DFT results

Q: What does r²SCAN+D3(BJ)-ATM give for Mg2In2S2Se3 (P-3m1)?
A: The volume per atom is 24.4 Å³/atom.